DFT results

| formula | functional | remark | DC dielectric constant |
|---|---|---|---|
| amorphous 30.1Bi2O3–20.3Ga2O3–24.1TiO2–25.6TeO2 (mol%) | r2SCAN | a learned potential made the glass | 22.383 |
| a-Sb38S62 | r2SCAN | - | 15.739 |